Calculated properties

We ran HSE06 hybrid DFT on BiF6Tl (Fm-3m) (+2.4% uniaxial strain along [001]) and found that its calculated band gap E_g is 3.37 eV. We ran HSE06 hybrid DFT on Ga2NSc6 (Fm-3m) and found that its calculated band gap E_g is 0.00 eV. When Al2BaBi2O7 (R32) (-2% uniaxial strain along [0001]) is calculated with HSE06 hybrid DFT, the calculated band gap E_g is 4.59 eV. When La2As4O8BrCl (I4/mmm) is calculated with M06-SX, the calculated band gap E_g is 1.37 eV. We ran PBEsol+SOC on CoO6Pb2V (Fm-3m) (on the lattice of Pb2CoNbO6) (remark: doubtful: the cells may be in different spin or electronic states, so their differences needn't come from the stated change) and found that its calculated band gap E_g is 0.00 eV. We ran HSE06 hybrid DFT on Ir3Mg4 (R-3m) (remark: doubtful: it relaxed to a cell whose proportions differ from the given one's by over 8%) and found that its calculated band gap E_g is 0.00 eV. When BaCu2S2 (I4/mmm) (-1.5% uniaxial strain along [110]) is calculated with DFT (PBEsol), the calculated band gap E_g is 0.28 eV. In experiments on unstrained BaCu2S2 (α, Pnma), the band gap is 2.3 eV. We ran DFT-LDA on ordered Al0.5Ga0.5N (P-3m1) and found that its calculated band gap E_g is 1.57 eV. We ran DFT (PBEsol) on CMgTi2 (R-3m) (+3.6% shear strain between [11-20] and [0001]) and found that its calculated band gap E_g is 0.00 eV. When BeCd3S2Te2 (Pm) (+1.5% biaxial strain in the (001) plane) is calculated with HLE17, the calculated band gap E_g is 1.24 eV. When AgAsCu2Se4 (I-42m) is calculated with PBEsol+D3(BJ), the calculated band gap E_g is 0.00 eV. We ran SCAN+rVV10 on FeTi2 (I4/mmm) (+1.5% biaxial strain in the (110) plane) and found that its calculated band gap E_g is 0.00 eV. We ran HSE06+D3 on C12H12N2Se2 (P-1) (at 3 GPa) and found that its calculated band gap E_g is 2.87 eV. When HfPtSe4 (P1) (Cm order with 67% unlike pairs) is calculated with DFT-LDA, the calculated band gap E_g is 0.32 eV. When MnO4Ti (P2_1/c) (-1% biaxial strain in the (001) plane) is calculated with HSE06 hybrid DFT, the calculated band gap E_g is 2.15 eV. When C2Cl6Se (P2_1/m) (at 3 GPa) is calculated with GW (G0W0@r²SCAN), the calculated band gap E_g is 3.12 eV. When FeSbSe (P2_1/c) is calculated with HSE06 hybrid DFT, the calculated band gap E_g is 1.23 eV. When AgGa2PSe2 (I-4m2) is calculated with TASK, the calculated band gap E_g is 1.45 eV. We ran HSE06 hybrid DFT on Ag3P11 (Cm) (at 3 GPa) and found that its calculated band gap E_g is 1.41 eV. We ran DFT (PBEsol) on CaFe2C2 (I4/mmm) (at 4 GPa) and found that its calculated band gap E_g is 0.00 eV. We ran DFT (PBEsol) on FTeY (P6_3/mmc) (+3.6% uniaxial strain along [11-20], other dimensions held) and found that its calculated band gap E_g is 0.41 eV. When Rb2TeO2F4 (I4/m) is calculated with HSE06 hybrid DFT, the calculated band gap E_g is 5.38 eV. When LuMg2O6W (R3) is calculated with mBEEF, the calculated band gap E_g is 0.00 eV. When HP-AgErSn is calculated with DFT (PBEsol), the calculated band gap E_g is 0.00 eV. When B2MgN4Si (I-42m) is calculated with TASK, the calculated band gap E_g is 4.09 eV. We ran optB88-vdW on Ag2MgO4Si (I-4) and found that its calculated band gap E_g is 0.80 eV. We ran HSE06 hybrid DFT on BiF3 (P6_3/mmc) (at 5 GPa) and found that its calculated band gap E_g is 6.93 eV. We ran MVS on CaPbSnSrTe4 (P2/m) and found that its calculated band gap E_g is 1.89 eV. We ran DFT (PBEsol) on Cr2Hf3In3 (Immm) (spins alternating (110) planes) and found that its calculated band gap E_g is 0.00 eV. When Br5ClCs2Ti (I4mm) (on the lattice of Cs2HfClBr5) is calculated with DFT (PBEsol), the calculated band gap E_g is 1.52 eV. When Al5CuTi4 (P4/mmm) (+1.5% shear strain between [001] and [110]) is calculated with TASK, the calculated band gap E_g is 0.00 eV. We ran DD-r²SCANH+SOC on C8H4F2O2 (C2/c) and found that its calculated band gap E_g is 6.50 eV.